DFT results

## Y₂NiGe₃ in P6/mmm
r2SCAN results
volume per atom: 19.6 A^3/atom

## GeSb₂Se₂Te₂ in R3̄m, pressure: 2 GPa
PBEsol results
volume per atom: 25.2 A^3/atom

## WTi₂S₆ in P6̄m2
r2SCAN+D3(BJ) results
volume per atom: 19.1 A^3/atom

## TaVSi6C8 in Pm, -1.5% uniaxial strain along [100]
MACE-MPA-0 (machine-learned potential) results
volume per atom: 11.0 A^3/atom